DFT results

C1 Ga1 N1 Nb3 (P$\bar{3}$m1) by r²SCAN => interband contribution to ε$_{2}$ at 0.5 eV 64, interband contribution to ε$_{2}$ at 0.75 eV 56, interband contribution to ε$_{2}$ at 1 eV 36, interband contribution to ε$_{2}$ at 1.25 eV 30, interband contribution to ε$_{2}$ at 1.5 eV 38, interband contribution to ε$_{2}$ at 2 eV 32
SrPd3O4 (Pm-3n) by r²SCAN => interband contribution to ε$_{2}$ at 0.5 eV 18, interband contribution to ε$_{2}$ at 0.75 eV 7.8, interband contribution to ε$_{2}$ at 1 eV 9.0, interband contribution to ε$_{2}$ at 1.25 eV 17, interband contribution to ε$_{2}$ at 1.5 eV 16, interband contribution to ε$_{2}$ at 2 eV 9.1
La3Au7Si4 (C2/m) by r²SCAN => interband contribution to ε$_{2}$ at 3 eV 12, interband contribution to ε$_{2}$ at 5 eV 7.4
EuCo2P2 (I4/mmm) by r²SCAN => interband contribution to ε$_{2}$ at 0.5 eV 44, interband contribution to ε$_{2}$ at 0.75 eV 35, interband contribution to ε$_{2}$ at 1 eV 26, interband contribution to ε$_{2}$ at 1.25 eV 24, interband contribution to ε$_{2}$ at 1.5 eV 17, interband contribution to ε$_{2}$ at 2 eV 12
MgPdInSn (P3m1) by r²SCAN => interband contribution to ε$_{2}$ at 3 eV 10, interband contribution to ε$_{2}$ at 5 eV 5.2
Pd6AuSb2 (C2/m) by r²SCAN => interband contribution to ε$_{2}$ at 0.5 eV 77, interband contribution to ε$_{2}$ at 0.75 eV 45, interband contribution to ε$_{2}$ at 1 eV 30, interband contribution to ε$_{2}$ at 1.25 eV 24, interband contribution to ε$_{2}$ at 1.5 eV 19, interband contribution to ε$_{2}$ at 2 eV 14
Pt2 Rh3 Ti4 (C2/m) by r²SCAN => interband contribution to ε$_{2}$ at 0.5 eV 92, interband contribution to ε$_{2}$ at 0.75 eV 55, interband contribution to ε$_{2}$ at 1 eV 43, interband contribution to ε$_{2}$ at 1.25 eV 30, interband contribution to ε$_{2}$ at 1.5 eV 28, interband contribution to ε$_{2}$ at 2 eV 27
Au1 Pt2 Sc5 (Pbam) by r²SCAN => interband contribution to ε$_{2}$ at 3 eV 9.1, interband contribution to ε$_{2}$ at 5 eV 7.8
Cl10 O1 Rb3 Sb2 (I4/mmm) by r2SCAN+rVV10 => interband contribution to ε$_{2}$ at 0.5 eV 2.5, interband contribution to ε$_{2}$ at 0.75 eV 2.2, interband contribution to ε$_{2}$ at 1 eV 1.3, interband contribution to ε$_{2}$ at 1.25 eV 0.28, interband contribution to ε$_{2}$ at 1.5 eV 0.05, interband contribution to ε$_{2}$ at 2 eV 0.00
Mg3 Rh1 Sn2 (Immm) by r²SCAN => interband contribution to ε$_{2}$ at 3 eV 11, interband contribution to ε$_{2}$ at 5 eV 6.8
Sr4Zn3In (I4/mmm) by r²SCAN => interband contribution to ε$_{2}$ at 0.5 eV 76, interband contribution to ε$_{2}$ at 0.75 eV 45, interband contribution to ε$_{2}$ at 1 eV 21, interband contribution to ε$_{2}$ at 1.25 eV 13, interband contribution to ε$_{2}$ at 1.5 eV 12, interband contribution to ε$_{2}$ at 2 eV 12
F9 K3 Zn2 (P$\bar{3}$m1) by r²SCAN => interband contribution to ε$_{2}$ at 3 eV 0.80, interband contribution to ε$_{2}$ at 5 eV 0.28
Zr3GeO (Cmcm) by r²SCAN => interband contribution to ε$_{2}$ at 0.5 eV 55, interband contribution to ε$_{2}$ at 0.75 eV 45, interband contribution to ε$_{2}$ at 1 eV 34, interband contribution to ε$_{2}$ at 1.25 eV 27, interband contribution to ε$_{2}$ at 1.5 eV 23, interband contribution to ε$_{2}$ at 2 eV 20
Ge4 Sc3 Zn4 (C2/m) by r²SCAN => interband contribution to ε$_{2}$ at 3 eV 20, interband contribution to ε$_{2}$ at 5 eV 8.8
Fe4 Ga1 (I4/m) by r²SCAN => interband contribution to ε$_{2}$ at 0.5 eV 49, interband contribution to ε$_{2}$ at 0.75 eV 32, interband contribution to ε$_{2}$ at 1 eV 23, interband contribution to ε$_{2}$ at 1.25 eV 18, interband contribution to ε$_{2}$ at 1.5 eV 17, interband contribution to ε$_{2}$ at 2 eV 16
Ir1 Ta1 Te4 (Cm) by r2SCAN+rVV10 => interband contribution to ε$_{2}$ at 0.5 eV 11, interband contribution to ε$_{2}$ at 0.75 eV 12, interband contribution to ε$_{2}$ at 1 eV 6.8, interband contribution to ε$_{2}$ at 1.25 eV 7.6, interband contribution to ε$_{2}$ at 1.5 eV 8.7, interband contribution to ε$_{2}$ at 2 eV 13